CoAsO4 (Imma, orthorhombic), Ge incorporated on the As sublattice, site fraction 1/4 by DFT (PBEsol) → net spin magnetisation per cell 1 Bohr magnetons, maximum spin magnetic moment on a single atom 0.200 Bohr magnetons
Zn2SiO4 (I-42d), W substituting for Si, 1 in 4 by DFT (r2SCAN) → net spin magnetisation per cell 1.926 Bohr magnetons
Cd3Mg3Se4Te2 (P3m1, trigonal), Sb incorporated on the Te sublattice (next to 4 Cd), site fraction 1/8 by r2SCAN+D3(BJ) (remark: doubtful: the moment doesn't fit the electron count, so bands are partly filled on this k-mesh) → net spin magnetisation per cell 0.561 Bohr magnetons, maximum spin magnetic moment on a single atom 0.170 Bohr magnetons
Bi2Si3O9 (P63/m, hexagonal), W incorporated on the Si sublattice, site fraction 1/6 by r2SCAN+rVV10 → net spin magnetisation per cell 2 Bohr magnetons, maximum spin magnetic moment on a single atom 0.917 Bohr magnetons
AlMn8Hf3 (P3m1, trigonal), neutral Al-on-Mn antisite defect (next to 6 Mn), 36 atoms per supercell by DFT (PBEsol) (remark: doubtful) → net spin magnetisation per cell 1.054 Bohr magnetons, maximum spin magnetic moment on a single atom 0.550 Bohr magnetons
MnPt8 (I4/mmm), neutral Mn-on-Pt antisite (next to 2 Mn and 10 Pt), 27-atom cell by DFT (PBEsol) (remark: doubtful) → net spin magnetisation per cell 16.67 Bohr magnetons
ZrCl2I2 (P2/c), neutral Cu interstitial, 30-atom cell by DFT-LDA (remark: doubtful: a missing or small moment may come from starting with too little spin, or none) → net spin magnetisation per cell 0.003 Bohr magnetons, maximum spin magnetic moment on a single atom 0.002 Bohr magnetons
EuRbAsS3 (P21/c, monoclinic), Ba incorporated on the Rb sublattice, site fraction 1/4 by DFT (PBEsol) → net spin magnetisation per cell 27 Bohr magnetons, maximum spin magnetic moment on a single atom 6.732 Bohr magnetons
ZnHgMg2Se4 (I-42m, tetragonal), Cu incorporated on the Mg sublattice, site fraction 1/8 by DFT (r2SCAN) → net spin magnetisation per cell 1 Bohr magnetons, maximum spin magnetic moment on a single atom 0.314 Bohr magnetons
SbTeBr (C2/m, monoclinic), Bi incorporated on the Te sublattice, site fraction 1/12 by rVV10 (remark: doubtful: the moment doesn't fit the electron count, so bands are partly filled on this k-mesh) → net spin magnetisation per cell 0.676 Bohr magnetons, maximum spin magnetic moment on a single atom 0.106 Bohr magnetons
K2NiF4-type Ca2SiO4 (I4/mmm), V substituting for Si, 1 in 9 by TASK → net spin magnetisation per cell 1 Bohr magnetons, maximum spin magnetic moment on a single atom 1.021 Bohr magnetons
potassium hexachlorocadmate (R-3c, rhombohedral), neutral vacant K site (6-fold site), 44 atoms per supercell by r2SCAN+rVV10 → net spin magnetisation per cell 0.973 Bohr magnetons, maximum spin magnetic moment on a single atom 0.061 Bohr magnetons